Crystal; Space group; Case; Theory; Remark; Result
HfZrSiGeO8; I-4m2, #119; -; SOGGA; -; "elastic constant C44 94.72 GPa; highest zone-centre vibration of the computed cell 972.4 cm⁻¹; energy of mixing from Hf2SiGeO8 and Zr2SiGeO8 in the I-4m2 structure 0.182 meV/atom; Poisson's ratio (Hill average) 0.309; longitudinal speed of sound in a polycrystal 7.512 km/s; transverse speed of sound in a polycrystal 3.947 km/s"
W2Mo3Se10; Cm, #8; 2D slab, 1L; DFT-LDA; -; electron affinity 4.04 eV
In2Al2PSb3; Cm; (010) surface, 8.7 Å film; r2SCAN meta-GGA; -; computed band gap 1.25 eV
CuIn; P6_3/mmc, #194; neutral interstitial B atom, 24-atom supercell, Cu-rich conditions; r2SCAN+SOC; doubtful: it includes the strain energy of another functional's geometry; formation energy 1.77 eV
Sc5SiTe4; I4/m; (100) surface, 9.1 Å film; HSE06 hybrid DFT; -; density of states within about 0.2 eV of the Fermi level 0.447 states/eV per atom
AuCu2Sn3; P-3m1; (10-10) surface, 7.3 Å film; HSE12s; -; work function 4.25 eV
ZrTi2SnSe8; C2/m, #12; neutral Sn antisite on the Ti site, 36-atom supercell, elemental reference states; r2SCAN+D3(BJ); -; formation energy 2.73 eV
MgHfZn2 (110) surface; Fm-3m, #225; 9.1 Å thin film; PET-OMat-S (machine-learned potential); -; surface energy 1.10 J/m²